First-principles data

| Formula | Space group | Case | Method | Remark | Result |
|---|---|---|---|---|---|
| WRe5Ga6Si6 | Pmm2 | - | r2SCAN | - | magnetic moment per atom 0.00 Bohr magnetons per atom |
| Sc-Mo compound ScMo3 | Fm-3m | (210) surface plane | r2SCAN | - | surface energy γ 2.20 J/m^2 |
| lanthanum iridium arsenide La5IrAs4 | I4/m | neutral missing lanthanum atom | r²SCAN+rVV10 | - | change in net spin moment caused by a single vacancy 1 Bohr magnetons |
| Mg-Pd-Pb compound MgPd2Pb | I4/mmm | (114) surface plane, slab: large | the study of adsorption in BEEF-vdW (on RPBE's structures) | - | BEEF-vdW error estimate for E_ads(H) 0.10 eV; BEEF-vdW ensemble spread in ΔE_ads(CO) 0.12 eV; BEEF-vdW error estimate for the adsorption energy of H relative to that of CO 0.06 eV |
| Ca8Mo7O28(AsO4) | P-4 | - | r²SCAN+U | the magnetic order is undecided | largest site-resolved magnetic moment 0.15 Bohr magnetons; saturation magnetic polarisation Js 0.02 T; absolute spin polarisation at the Fermi level 98 % |
| L12 Ag3Mg | - | - | r2SCAN | - | modulus of rigidity (G) 24 GPa; Young modulus 67 GPa |
| Te24O49 | P1 | - | r²SCAN+rVV10 | - | magnetic moment per atom 0.00 Bohr magnetons per atom |
| WTaHf3Si3N | P-31m | - | r2SCAN | - | magnetic moment per atom 0.00 Bohr magnetons per atom |